Simulation summary

Task: estimate the DD-PBE0 + transition-state theory with r²SCAN prefactors result for H interstitial in low-density amorphous InGaZnO4 (5.53 g/cm³) (168-atom supercell, sample 7) (remark: a learned potential made the glass; the activation energy is too high, to judge by measurements).
Answer: base-10 logarithm of the defect diffusivity in cm²/s at 100 °C, Fermi energy at the conduction band edge, with trapping at charge -1 -22.4, base-10 logarithm of the defect diffusivity in cm²/s at 200 °C, Fermi energy at the conduction band edge, with trapping at charge -1 -17.9, base-10 logarithm of the defect diffusivity in cm²/s at 300 °C, Fermi energy at the conduction band edge, with trapping at charge -1 -14.9 and base-10 logarithm of the defect diffusivity in cm²/s at 400 °C, Fermi energy at the conduction band edge, with trapping at charge -1 -12.9